crystal  space group  functional  calculated band gap [eV]
monoclinic Pd5Bi2  C2/m, no. 12  r2SCAN  0.00